[PBEsol] MoTi₂CN₂ (#156): theoretical density = 6.659 g/cm³, avg. NN distance r_NN = 2.101 Å, a-axis lattice constant = 2.996 Å, c = 7.435 Å, ⟨d⟩ from the Mo site to its 6 NNs = 2.167 Å
[PBEsol] Y4P3S (Pm-3m): theoretical density = 4.627 g/cm³, avg. NN distance r_NN = 2.783 Å, a-axis lattice constant = 5.567 Å, mean separation ⟨d⟩ between sulfur and its 6 closest neighbors = 2.783 Å, mean separation ⟨d⟩ between phosphorus and its 6 closest neighbors = 2.783 Å
[PBEsol] Al₃NP₂ (#44): theoretical density = 2.640 g/cm³, avg. NN distance r_NN = 2.066 Å, a-axis lattice constant = 3.592 Å, b-axis lattice constant = 10.93 Å, c = 5.031 Å, first-shell ⟨d⟩ at the Al site = 2.097 Å
[PBEsol] beta-LiAl (Fd-3m), -1% uniaxial strain along [110]: theoretical density = 1.795 g/cm³, avg. NN distance r_NN = 2.725 Å, minimum distance from Al to its nearest neighbors = 2.726 Å, first-shell Al bond distance (max.) = 2.738 Å, mean ε_trans = 0.241 % [measured: unstrained LiAl (δ, cubic, Fd-3m): density 1.725 g/cm³]
[PBEsol] NaCu2 (P6/mmm): theoretical density = 4.771 g/cm³, avg. NN distance r_NN = 2.568 Å, a-axis lattice constant = 4.101 Å, c = 3.588 Å, ⟨d⟩ from the Na site to its 12 NNs = 2.970 Å
[PBEsol] Ca₂SO (#123): theoretical density = 2.877 g/cm³, avg. NN distance r_NN = 2.643 Å, mean separation ⟨d⟩ between oxygen and its 6 closest neighbors = 2.645 Å, mean separation ⟨d⟩ between sulfur and its 6 closest neighbors = 2.645 Å
[PBEsol] Ag₂AuSb (#164): theoretical density = 11.55 g/cm³, avg. NN distance r_NN = 2.851 Å, a-axis lattice constant = 3.128 Å, c = 9.068 Å, ⟨d⟩ from the Sb site to its 12 NNs = 3.062 Å
[PBEsol] AlGaN₂ (#156): theoretical density = 4.741 g/cm³, avg. NN distance r_NN = 1.909 Å, a-axis lattice constant = 3.146 Å, c = 5.096 Å, ⟨d⟩ from the N site to its 4 NNs = 1.922 Å
[PBEsol] Ru₆YLaB₄ (#191): theoretical density = 9.276 g/cm³, avg. NN distance r_NN = 2.313 Å, a-axis lattice constant = 5.500 Å, c = 5.996 Å, mean separation ⟨d⟩ between yttrium and its 20 closest neighbors = 3.126 Å, mean separation ⟨d⟩ between lanthanum and its 20 closest neighbors = 3.137 Å
[PBEsol] cubic Laves phase LaPt₂: theoretical density = 15.11 g/cm³, avg. NN distance r_NN = 2.897 Å, a-axis lattice constant = 7.749 Å, ⟨d⟩ from the Pt site to its 6 NNs = 2.740 Å [measured: a = 7.776 Å (C15)]
[PBEsol] β-AlNi: theoretical density = 6.069 g/cm³, avg. NN distance r_NN = 2.478 Å, a-axis lattice constant = 2.862 Å, ⟨d⟩ from the Ni site to its 8 NNs = 2.478 Å [measured: density 5.86 g/cm³, a = 2.887 Å (B2)]
[PBEsol] Mo₂CGe (#194): theoretical density = 8.809 g/cm³, avg. NN distance r_NN = 2.257 Å, a-axis lattice constant = 3.102 Å, c = 12.51 Å, ⟨d⟩ from the Mo site to its 3 NNs = 2.113 Å